DFT results

[PBEsol on HSE06 geometries] monoclinic HfO2 (P21/c), Al on Hf's site next to interstitial Cu, charge -1, spin 1/2, about C1 symmetry, nucleus: Hf with 7 O at 2.04 to 2.27 Å, 4.53 Å from the atom with the most spin (remark: hardly checked against measurements for such a metal; this charge is never the stable one; the orbital term is left out, and may be large; the isotropic part lacks core polarization): isotropic ¹⁷⁷Hf hyperfine coupling a = 39.9 MHz, axial ¹⁷⁷Hf hyperfine coupling b (A∥ = a + 2b) = 1.10 MHz
[rev-vdW-DF2//r2SCAN+rVV10] Ru(10-10) + 4.4 S/nm² (adsorbed on the bare surface), reaction H2S(g) → S(surface) + H2(g), 0.92 nm² supercell (remark: r2SCAN+rVV10 missed its lab check; r2SCAN+rVV10's magnetism here may be an artefact): mean reaction energy (from zero up to this coverage) = -2.81 eV
[rev-vdW-DF2] the reaction Al(CH3)* → Al* + CH3* on Al-terminated Al3Ta(110) precovered with 17.2 Al per nm², 1.4 nm² cell (remark: this method missed its lab check on clean surfaces' barriers; the saddle has no imaginary mode on a rigid slab): activation barrier from the adsorbed reactant = 0.75 eV, energy of the transition state less that on the clean surface, both relative to the gas = 0.05 eV
[r2SCAN on r2SCAN+rVV10 geometries] Zn₂SiO₄ in non-crystalline form, reaction Si-O + H2 → Si-H + H-O of one molecule with one Si-O bond, one representative site: d(Si–O) = 1.6 Å, attacked Si neighbors 4 O, leaving O neighbors 1 Si + 2 Zn, ∠Si–O–X = 96°, 149° from this bond (remark: not checked against measurements; a learned potential made the glass; the search is unsure in glasses with a metal): energy of the molecule beside the bond before it reacts (relative to the free gas and the empty glass) = 0.22 eV
[RPBE//r2SCAN+rVV10] Si₀.₅Ge₀.₅(100), each dimer Si-OH/Ge-H, with the orientation alternating between the two sides of the row, reaction O-H* + ZnEt2 → O-ZnEt* + C2H6 (first ligand exchange), 1.22 nm² supercell (remark: r2SCAN+rVV10 missed its lab check on barriers; one random arrangement of the alloy): activation barrier (from the adsorbed state) = 0.75 eV, transition-state energy (relative to the separated reactants) = 1.08 eV, reverse barrier (from the adsorbed products) = 1.91 eV, overall barrier (largest rise from any state to a later one, desorption included) = 1.08 eV
[DD-r2SCAN] diamond cubic silicon (Fd-3m), defect pair of the cobalt interstitial and a substitutional carbon impurity, μ_tot(q = +1) = 2 μB, μ_tot(q = 0) = 1 μB (remark: the pair isn't bound at some charges; such barriers missed their lab check, and real ones can be far lower): Marcus capture barrier (electron capture at charge +1) = 0.15 eV, Marcus capture barrier (hole capture at charge 0) = 0.00 eV
[PBEsol + Landauer transport] Co substituting for Al at the Σ5 (310)[001] symmetric tilt grain boundary in L12 Al3Sc, 0.95 solute atoms per nm² (remark: the same calculation in r2SCAN missed its lab check on pure metals' clean boundaries; may not be converged): specific resistance added to the clean boundary's = 0.060 fΩ m², specific resistance = 1.82 fΩ m², mean electron reflection probability = 51.4 %, Landauer conductance per area = 0.2825 ×10¹⁵ S/m²
[r2SCAN on HSE06 geometries] cassiterite (tin dioxide), iridium at the tin position, charge +1, spin 1, about D2h symmetry, nucleus: Sn with 6 O at 2.05 to 2.15 Å, 3.73 Å from the atom with the most spin, mean of 4 alike (remark: the isotropic part lacks core polarization): isotropic ¹¹⁹Sn hyperfine coupling a = 2.58 MHz, axial ¹¹⁹Sn hyperfine coupling b (A∥ = a + 2b) = -1.80 MHz
[r²SCAN] cerium-doped HfO₂ in the polar Pca2_1 phase, Ce on 12.5% of cation sites, on a (111) polar-phase template at 0% epitaxial strain, in its own energetically favored orientation, one Hf₂₈Ce₄O₆₄ quasirandom configuration (remark: not checked against measurements): shortest edge of the pseudocubic cell = 5.089 Å, middle edge of the pseudocubic cell = 5.126 Å, longest edge of the pseudocubic cell = 5.285 Å
[r2SCAN ΔSCF on r2SCAN+rVV10 geometries] bare Co(0001), surface Co atom (bonded to 9 Co, and to 2 O of the adsorbate; 0.3 Å above the adsorbate-free surface's top heavy atom) beside the adsorbed product of the step O2 → O* + O* (O2 dissociates at its O-O bond), coverage 1.19 per nm² (remark: the product may have lower forms; about the mean of a spin-split line): core-level Co 2p3/2 binding-energy shift (relative to the substrate's own line) = 0.06 eV, initial-state part of the Co 2p3/2 shift (relative to the substrate's own line) = 0.04 eV, final-state (screening) part of the Co 2p3/2 shift (relative to the substrate's own line) = 0.02 eV
[r2SCAN+rVV10//rev-vdW-DF2] SiH₄ adsorbed on (112)-oriented, Si-terminated tetragonal WSi₂ after prior adsorption of 16.9 F atoms/nm², supercell area of 1.24 nm² (remark: the same calculation in rev-vdW-DF2 missed its lab check on clean surfaces; the surface itself rearranges; the layer has a lower arrangement that the search missed; may include a further rebuilding of the surface): adsorption energy (negative if bound) = -0.22 eV, change in adsorption energy from the clean surface (positive if weaker) = 0.00 eV
[ωB97M-V//ωB97X-D3(BJ)] gas-phase dissociative electron attachment e⁻ + BMe2(NC4H8) → BMe(NC4H8) + CH3⁻, ligand: pyrrolidino (remark: not checked against measurements): thermochemical threshold energy at 0 K = 4.43 eV
[TASK on r2SCAN geometries] beryllium-doped InAlP₂ (P-4m2) containing 6.8×10²⁰ cm⁻³ of substitutional Be_In (6.25% of that sublattice), non-SOC calculation, ordered alloy host at its undoped r2SCAN lattice constants, periodic neutral impurity array (remark: the same calculation in HSE06 missed its lab check): optical effective mass of the holes = 0.653 m_e, unscreened plasma energy = 1.20 eV
[PBEsol] Ge(100)-(2×1), with one SH and one H on each dimer, and every SH on the same side of the row, band of the Hf-N stretch of N bonded to two C and Hf (mixed with the rock of CH3 bonded to N; symmetric N-C stretch of CH3 bonded to N; 2 modes per cell) at the reacting site after the step S-H* + Hf(NMe2)4 → S-Hf(NMe2)3* + HNMe2, 1.3 nm² cell (remark: not checked against measurements; the product may have lower forms): infrared intensity (per cell, field normal to the surface) = 2.9 km/mol
[HSE06 on r2SCAN geometries] amorphous oxide of Ga and Zn in the atomic ratio 1:5, Zn atom (bonded to 4 O; 3.47 Å from the defect) at an O vacancy holding two H (charge 0; as two H on metals; the missing O was bonded to 1 Ga and 3 Zn; nearest metals Ga at 1.8 Å, Zn at 2.0 Å, Zn at 2.7 Å, Zn at 2.8 Å and Zn at 3.1 Å) (remark: such values missed their lab check; a learned potential made the glass): quadrupole coupling C_Q of ⁶⁷Zn = 18.1 MHz
[r2SCAN ΔSCF on r2SCAN+rVV10 geometries] hydroxylated m-ZrO₂(-111) slab with 4.5 bridge-bonded OH per nm² of surface, Cl atom (bonded to Al, and to Zr of the surface; accepting an H bond from O) of intact adsorbed AlCl3, at a coverage of 0.75/nm² (remark: not checked against measurements; a bond of the surface opens): core-level Cl 2p3/2 binding-energy shift (relative to Cl bonded to Al in gaseous AlCl3) = -2.56 eV, initial-state part of the Cl 2p3/2 shift (relative to Cl bonded to Al in gaseous AlCl3) = -0.93 eV, final-state (screening) part of the Cl 2p3/2 shift (relative to Cl bonded to Al in gaseous AlCl3) = -1.63 eV